DFT results

We ran rev-vdW-DF2 on SiH-covered Ru(10-11) (supercell area of 0.93 nm²) and found that its mean formation energy per adsorbate (15.1 per nm², against SiH4(g) and H2(g)) is -1.51 eV.
We ran HSE06-D3(BJ)//r2SCAN+rVV10 with a ωB97M-V cluster correction on the reaction WF5* + H2 → WHF4* + HF on non-crystalline Si3N4 with 4.3 NH2 and 4.3 NH groups per square nanometre and WF5 grafted onto N by reaction of WF6 with a surface N-H group (HF released) (surface cell area 1.16 nm²) (remark: not checked against measurements; its edge-sharing tetrahedra may be unusually reactive; one patch of a glass that a learned potential made; the precursor's own reaction is doubtful; the slab has a lower form) and found that its reaction energy (from the separated reactants to the separated products) is 1.35 eV.